Ti3In2, film, in (10-11) orientation,, about 8 Å thick ({411} on the underlying cubic axes), with Al for the outermost In | DFT-HSE06 | theoretical bandgap: 0.00 eV
Au4GaSnSb2(1 0 0) slab (space group I4/mmm, No. 139), 8.4 Å film | DFT (LDA) | theoretical bandgap: 0.00 eV
ordered Ga0.25Al0.75As0.5Sb0.5(11-20) slab (space group P3m1, No. 156), 8.3 Å film | MS1 | theoretical bandgap: 1.60 eV
HfMnAu4 (space group P4/mmm), (101) surface, 9.6 Å film | MS-B86bl | theoretical bandgap: 0.00 eV